DFT results

Hg2BeSeTe2 (I-4m2); SevenNet-l3i5 (machine-learned potential); Hill-averaged shear modulus G_H: 15.36 GPa; VRH Young's modulus: 41.34 GPa; c11: 68.12 GPa; c12: 25.54 GPa; c13: 38.04 GPa; c33: 62.17 GPa
Na2ClBr (R-3m), keeping the Ag2ClBr lattice; SevenNet-0 (machine-learned potential); Hill-averaged shear modulus G_H: 14.38 GPa; VRH Young's modulus: 37.12 GPa; c11: 47.28 GPa; c12: 18.50 GPa; c13: 22.45 GPa; c33: 44.54 GPa
InGaSe2 (R3m); PBE+D3; Hill-averaged shear modulus G_H: 15.58 GPa; VRH Young's modulus: 39.48 GPa; c11: 72.89 GPa; c12: 21.40 GPa; c13: 12.08 GPa
TiPtSi (F-43m); PBE+SOC; Hill-averaged shear modulus G_H: 69.43 GPa; VRH Young's modulus: 182.8 GPa; c11: 228.3 GPa; c12: 134.7 GPa; c44: 90.46 GPa
MgCo4O5 (I-4); rigid-ion Morse (force field); Hill-averaged shear modulus G_H: 32.38 GPa; VRH Young's modulus: 89.04 GPa; c11: 152.4 GPa; c12: 93.05 GPa; c13: 110.5 GPa; c33: 134.9 GPa
Ba2HfPbO6 (P4/mmm); PBEsol; Hill-averaged shear modulus G_H: 86.92 GPa; VRH Young's modulus: 217.3 GPa; c11: 285.7 GPa; c12: 76.09 GPa; c13: 76.35 GPa; c33: 275.5 GPa
MoNb6N7 (R-3m); PET-OMat-S (machine-learned potential); Hill-averaged shear modulus G_H: 58.00 GPa; VRH Young's modulus: 162.2 GPa; c11: 337.1 GPa; c12: 211.4 GPa; c13: 248.1 GPa; c33: 301.2 GPa
B3AlAs2Bi2 (Cm); PET-OMat-S (machine-learned potential); Hill-averaged shear modulus G_H: 45.44 GPa; VRH Young's modulus: 113.8 GPa; Poisson's ratio ν_H in the Hill approximation: 0.252; longitudinal wave speed c_L in a polycrystal: 4.559 km s⁻¹; transverse sound velocity v_t of the polycrystalline aggregate: 2.625 km s⁻¹; Debye temperature Θ_D from the average sound velocity: 321.1 K
Au2CuIn3 (P-3m1); SevenNet-l3i5 (machine-learned potential); Hill-averaged shear modulus G_H: 11.50 GPa; VRH Young's modulus: 32.64 GPa; c11: 75.13 GPa; c12: 62.86 GPa; c13: 56.47 GPa; c33: 111.6 GPa
Cd4SSeTe2 (P3m1); MACE-MPA-0 (machine-learned potential); Hill-averaged shear modulus G_H: 13.18 GPa; VRH Young's modulus: 35.43 GPa; c11: 55.64 GPa; c12: 30.84 GPa; c13: 24.64 GPa; c33: 68.97 GPa
CuPt-ordered InGaSb2; PBE (remark: doubtful); Hill-averaged shear modulus G_H: 22.10 GPa; VRH Young's modulus: 55.93 GPa; Poisson's ratio ν_H in the Hill approximation: 0.265; theoretical Vickers hardness (H_v, empirical model): 3.337 GPa; longitudinal wave speed c_L in a polycrystal: 3.599 km s⁻¹; transverse sound velocity v_t of the polycrystalline aggregate: 2.034 km s⁻¹
L12 MnZn3 (Pm-3m); SevenNet-l3i5 (machine-learned potential) (remark: not the ground state); Hill-averaged shear modulus G_H: 24.90 GPa; VRH Young's modulus: 69.01 GPa; c11: 115.1 GPa; c12: 93.42 GPa; c44: 43.03 GPa; Poisson's ratio ν_H in the Hill approximation: 0.386